Simulation summary

We ran hybrid DFT (HSE06) on YPd₄Cu₂Al (R3̄m) (remark: doubtful: it includes the strain energy of another functional's geometry) and found that its energy of formation is -0.75 eV per atom. We ran DFT (r2SCAN) on CsCuGeF₆ (P312) and found that its energy of formation is -2.46 eV per atom. We ran hybrid DFT (HSE06) on UCr₂ (Fd3̄m) and found that its energy of formation is 1.08 eV per atom. When ZnSnSeTe (P3m1) is calculated with N12 (remark: doubtful: it includes the strain energy of another functional's geometry), the energy of formation is -0.30 eV per atom. When W₂NbSe₆ (Cm) is calculated with optB88-vdW (remark: doubtful: it includes the strain energy of another functional's geometry), the energy of formation is -0.66 eV per atom. When PbSn₄ZnSe₆ (P2/m) is calculated with LAK (remark: doubtful: it includes the strain energy of another functional's geometry), the energy of formation is -0.37 eV per atom. We ran DFT (r2SCAN) on Mg2GeSiP4 (I-4) and found that its energy of formation is -0.46 eV per atom. We ran DFT (PBEsol) on CrAg₃Te₄ (Imm2) and found that its energy of formation is 0.06 eV per atom.